Simulation summary

- CaCd2 (Imma): PBEsol phonon-limited TCR at 300 K 0.34 % per K
- YbNi2P2 (No. 139): PBEsol phonon-limited TCR at 300 K 0.38 % per K
- LiCeNi2P2 (No. 164): PBEsol phonon-limited TCR at 300 K 0.37 % per K
- SrPtP (P-6m2): PBEsol phonon-limited TCR at 300 K 0.36 % per K
- shandite-type Pd3Pb2S2: PBEsol phonon-limited TCR at 300 K 0.35 % per K
- Ba2Pt (R-3m): PBEsol phonon-limited TCR at 300 K 0.34 % per K
- TiCuSn (P63mc): PBEsol phonon-limited TCR at 300 K 0.37 % per K
- NaScCu2P2 (No. 164): PBEsol phonon-limited TCR at 300 K 0.38 % per K
- Na3Tl (No. 139): PBEsol phonon-limited TCR at 300 K 0.34 % per K
- Th2NiC2 (I4/mmm): PBEsol phonon-limited TCR at 300 K 0.44 % per K
- NiSbAs (No. 31): PBEsol phonon-limited TCR at 300 K 0.36 % per K
- ThSi2-type YSi2 (I41/amd): PBEsol phonon-limited TCR at 300 K 0.37 % per K
- delta-AuSn (No. 194): PBEsol phonon-limited TCR at 300 K 0.34 % per K
- TcIr3 (No. 194): PBEsol phonon-limited TCR at 300 K 0.37 % per K
- CeB2 (P6/mmm): PBEsol phonon-limited TCR at 300 K 0.39 % per K